{"formula": "tetragonal TaNa2RbSe4", "sg": "I-42m", "case": "(100) facet, 11.3 Å film", "xc": "PBEsol", "surface energy [J/m²]": 0.21}
{"formula": "monoclinic Cu8AgPt3", "sg": "C2/m", "xc": "PBEsol", "bulk modulus [GPa]": 192}
{"formula": "rhombohedral GeSi5", "sg": "R32", "case": "(10-11) facet, 11.1 Å film, hydrogen-capped", "xc": "SevenNet-l3i5 (machine-learned potential)", "surface energy relative to the bulk and H2 molecules [J/m²]": 0.333}
{"formula": "sanguite (CuKCl3)", "sg": "P2_1/c", "case": "(001) facet, 8.6 Å film", "xc": "PBEsol", "remark": "not the ground state; doubtful", "electron affinity [eV]": 5.67}
{"formula": "orthorhombic NiIr", "sg": "Pmmn", "xc": "TM", "density of states within about 0.4 eV of the Fermi level [states/eV per atom]": 1.438}
{"formula": "tetragonal MnCuCs2Cl6", "sg": "I4/mmm", "xc": "TM", "remark": "doubtful: it includes the strain energy of another functional's geometry", "formation energy [eV per atom]": -1.49}
{"formula": "GdNbO4", "sg": "I41/amd", "xc": "BEEF-vdW", "magnetic moment [μB per atom]": 1.17}
{"formula": "tetragonal In2Ti4Hf2C", "sg": "I4/mmm", "case": "(101) facet, 4.9 Å film", "xc": "vdW-DF3-opt2", "work function [eV]": 4.06}
{"formula": "tetragonal BaLi2As2", "sg": "I4/mmm", "case": "neutral Li antisite on the As site, 45-atom cell, from the pure elements", "xc": "HSE06", "remark": "doubtful: it includes the strain energy of another functional's geometry", "formation energy [eV]": 1.99}
{"formula": "hexagonal CoO", "sg": "P6_3mc", "case": "(10-10) facet, 7.0 Å film", "xc": "PBEsol", "remark": "not the ground state", "largest spin moment on one atom [μB]": 2.100}
{"formula": "Pd8AgTe2", "sg": "C2/m", "xc": "PBEsol", "density of states within about 0.4 eV of the Fermi level [states/eV per atom]": 0.547}
{"formula": "monoclinic RuSc2GeSi", "sg": "C2/m", "case": "(010) facet, 8.1 Å film", "xc": "r2SCAN", "density of states within about 0.2 eV of the Fermi level [states/eV per atom]": 0.826}